First-principles data

Formula & Space group & Theory & Enthalpy of mixing ΔH_mix from the Pmma end members BaIrIn4 and BaIrAl4 [meV per atom] \\
\hline
ordered BaIrAl3.5In0.5 & P2/m, monoclinic & HSE06 & 59.00 \\